DFT results

* monoclinic iron gallium oxide Fe3Ga3O8 (C2/m, no. 12): r²SCAN+U density 5.69 g/cm^3, energy relative to competing phases 14 meV per atom
* monoclinic lead tin tantalum oxide PbSnTa2O8 (Cc, no. 9), non-spin-polarized: r²SCAN+rVV10 density 8.77 g/cm^3, E_coh per atom 6.34 eV atom⁻¹
* rhombohedral lithium cobalt oxide Li3Co5O8 (R-3m, no. 166): r²SCAN+U density 5.38 g/cm^3, energy relative to competing phases 35 meV per atom
* HgAs2 (Pna21): r²SCAN+rVV10 density 7.18 g/cm^3, energy relative to competing phases 56 meV per atom, E_coh per atom 2.23 eV atom⁻¹